Calculated properties

subsurface N interstitial at the Si-terminated ZrSi2(021) surface, axes c < a < b, 1.6 N atoms/nm², most stable site 2.58 to 5.16 Å deep by rev-vdW-DF2 → ν_min(N) (lowest of 3 modes, fixed host) 322 cm⁻¹, N vibrational frequency (second highest of three modes, frozen lattice) 578 cm⁻¹, frozen-host frequency of the hardest of the three vibrational modes of the nitrogen atom 708 cm⁻¹
dissociative electron attachment to gas-phase GaCl(PH3) producing GaCl⁻ and PH3 by PBE0-D3(BJ)//ωB97X-D3(BJ) (remark: not checked against measurements) → thermodynamic threshold (T = 0 K) -0.08 eV
the reactant complex of the gas-phase protolysis WH2Cp2 + CH3OH → WH2(CH3O)Cp + CpH, singlet by PBE0-D3(BJ)//ωB97X-D3(BJ) (remark: not checked against measurements) → enthalpy at 298 K with respect to the infinitely separated reactants -30.4 kJ/mol
V_O near the a-Al2O3/a-SiO2 interface, within non-crystalline Al2O3, 2.1 Å from interface no. 1 by HISS (remark: one site in one model; shallow levels aren't counted; a lower structure may be missing) → most stable defect charge state with the Fermi energy at the amorphous Al2O3 valence-band edge 2 e, stable charge q with the Fermi energy at the amorphous Al2O3 conduction-band edge 0.00 e
PtSi (Pnma, orthorhombic), phosphorus on the silicon site (P_Si) by r²SCAN + defect scattering theory (remark: not checked against measurements; the crystal distorts easily, so it may depend on the cell) → Δρ_0,avg/c in the dilute limit 8.20 μΩ cm per at.%
HF on an otherwise clean Re(0001) surface, adsorbed without dissociation, 0.95/nm² by r²SCAN+rVV10 (remark: this method missed its lab check) → adsorbate binding energy E_b (more negative = stronger binding) -0.33 eV
gas-phase reaction Cd(OEt)2 → CdH(OEt) + MeCHO by transition-state theory on ωB97M-V//PBE0-D3(BJ) (remark: not checked against measurements) → log10(k∞/s⁻¹) at 200 °C -2.1, log10(k∞/s⁻¹) at 300 °C 0.6, log10(k∞/s⁻¹) at 400 °C 2.5
breaking of the silicon-silicon bond in SiH2(OH)-SiF3 (a molecular model of silicon) by liquid water, extra explicit H2O: 3, medium: pure water, mechanism: associative by r²SCAN-D4/SMD//B3LYP-D4 (remark: this method missed its lab check) → overall free-energy barrier ΔG‡ (25 °C, largest climb from the reactants or any earlier minimum) 55.0 kJ/mol, log10 of the pseudo-first-order Eyring rate constant per bond in s⁻¹ at 25 °C in pure water 3.2
gas-phase ion-pair process e⁻ + SeO2(OH) → SeO2⁺ + OH⁻ + e⁻ by PBE0-D3(BJ)//ωB97X-D3(BJ) (remark: not checked against measurements) → thermodynamic threshold (T = 0 K) 11.12 eV
Pca21-phase HfO2 with tin on 3.12% of its cation sites and charge-uncompensated vacancies on 1.56% of its O sites, fully relaxed Hf31SnO63 supercell, one special quasi-random structure by HSE06 on r²SCAN+rVV10 geometries (remark: not checked against measurements) → calculated VBM–CBM gap (counting any defect levels) 3.87 eV
perovskite-structured GdScO3, stress-free Pnma crystal, a ≤ b ≤ c along the pseudocubic cell edges by PBEsol on r²SCAN+rVV10 geometries (remark: not checked against measurements) → average oxygen Born charge along a -2.48 e, average O Born charge Z* parallel to b -2.71 e, mean oxygen Born dynamical charge along c -2.71 e
the reaction SiH3F* → SiH2F* + H* on Si-terminated tetragonal MoSi2(112) by rev-vdW-DF2 (remark: not checked against measurements) → reaction energy at infinite separation of the adsorbed species -1.02 eV
missing O atom with F added, near the boundary of amorphous Al2O3 on amorphous InGaZnO4, within non-crystalline Al2O3, 5.1 Å from interface no. 1 by HSE06 (remark: one site in one model; a nearby site is lower; a lower state of another sort isn't counted; a lower structure may be missing; not checked against measurements) → ΔE of the passivation reaction with F2 molecules as reference, E_F = midgap of a-InGaZnO4 (ΔE < 0 exothermic) -4.05 eV, energy of reaction for passivation from HF with 1/2 H2 given off, Fermi energy at midgap of amorphous InGaZnO4 (negative = exothermic) -1.15 eV
MnP-type ZrTe (Pnma), r2SCAN structure, axes b < c < a by PBEsol → Fermi velocity averaged over the Fermi surface 3.31 ×10⁵ m/s
O_i in a-In-Ga-O (In:Ga = 1:2), site that at defect charge 0 hosts a peroxo group, with two O–Ga bonds of 1.91 and 1.94 Å from one O and two of 1.99 and 2.03 Å from the other by HSE06 (remark: a learned potential made the glass; not checked against measurements, and a related check on crystals missed; the RPA puts such levels lower in energy; one site in one model) → (0/2-) transition level below the conduction band 1.00 eV
pristine W(110), reaction BuSH → SBu* + H* (by S-H scission; BuSH = butanethiol), 1.13 nm² supercell, gas pressure 10 Pa by transition-state theory on optB88-vdW//r²SCAN+rVV10 (remark: r2SCAN+rVV10 missed its lab check on sticking probabilities; an upper limit; no saddle was found) → log10 of the net rate per site in s⁻¹ at 150 °C, ignoring competing reactions 4.4, log10 of the net rate per site in s⁻¹ at 250 °C, ignoring competing reactions 4.4, log10 of the net rate per site in s⁻¹ at 350 °C, ignoring competing reactions 4.3, log10 of the net rate per site in s⁻¹ at 450 °C, ignoring competing reactions 4.3
initially bare Si0.5Ge0.5(100), with buckled dimers (p(2×2)), after adsorbing 9.8 Br per nm², reaction 1/2 Br2(g) → Br(surface), 1.23 nm² slab cell by (RPA+rSE)@PBEsol//r²SCAN+rVV10 (remark: r2SCAN+rVV10 missed its lab check on metals; a rebuilt layer, which a real surface needn't reach; one random arrangement of the alloy) → ΔE_r averaged over coverage from 0 to this value -1.70 eV
amorphous InGaZnO4 quenched at 3 K/ps, O atom (bonded to 3 In and 1 Zn; 3.01 Å from the defect) at an O vacancy (charge +2; the missing O was bonded to 3 In; nearest metals In at 2.3 Å, In at 2.6 Å, In at 2.7 Å, Ga at 2.8 Å and Ga at 3.1 Å) by r2SCAN (remark: not checked against measurements; a learned potential made the glass; without the cell's charged background, about 0.2 eV higher per unit of positive charge; with the core hole its sign may differ) → O 1s binding energy shift in the initial-state approximation, relative to the O mean in the pristine film 0.92 eV, O 1s binding energy shift in the initial-state approximation, relative to the same atom without the defect 0.48 eV
HF-modified hydroxylated α-quartz SiO2(0001), starting from 9.7 geminal silanols per nm² and adsorbing 1.4 HF per nm², removal of one surface atom as H2O(g), 1.44 nm² slab cell by RPBE//r²SCAN+rVV10 (remark: not checked against measurements; an upper bound) → E_removal (easiest site found, any ligands from the surface) 0.36 eV
the sublimation 1/2 Y2(C2H12B2N)6(s) → YB6C6H36N3(g) (C2H12B2N has SMILES [BH3-][N+]([BH3-])(C)C), molecular crystal, space group Pna21, 4 formula units per primitive cell by rev-vdW-DF2 (remark: this method missed its lab check on differences between like compounds; this functional's sublimation energies depend on the pseudopotentials) → vibrationless sublimation energy Δ_subE at 0 K 205.3 kJ/mol, enthalpy of sublimation at 298 K, estimated as the static sublimation energy minus 2RT 200.3 kJ/mol
isolated neutral N–Hg atom pair, lowest electronic state found, relative to the separated-atom limit by scalar-relativistic Hartree-Fock (remark: not checked against measurements) → pair potential V(r) at r = 1.8 Å 2.784 eV, pair potential V(r) at r = 2 Å 1.573 eV, pair potential V(r) at r = 2.2 Å 1.000 eV, pair potential V(r) at r = 2.4 Å 0.646 eV
the gas-phase dissociative electron attachment e⁻ + PCl2(NCO) → PCl2 + NCO⁻ by ωB97M-V//ωB97X-D3(BJ) (remark: not checked against measurements) → thermodynamic threshold (T = 0 K) 0.11 eV
a-Ta2O5, one H2 molecule, lowest-energy solute site in one amorphous cell, centred 2.5 Å from the nearest atom of the solute-free host, minimum solute–host separation r(H–O) = 2.18 Å by r²SCAN+rVV10 (remark: not checked against measurements; a learned potential made the glass) → insertion energy (from the gas phase, negative when bound) -0.09 eV, solution-energy zero-point correction ΔE_ZPE 0.11 eV
[Hf(O2)(OH)3(H2O)2]⁻(aq), distorted pentagonal bipyramidal, singlet, ligand bound by 2 O; ligand, in any protonation state: peroxide by B3LYP-D4/C-PCM with no outer waters → largest harmonic wavenumber 3846 cm⁻¹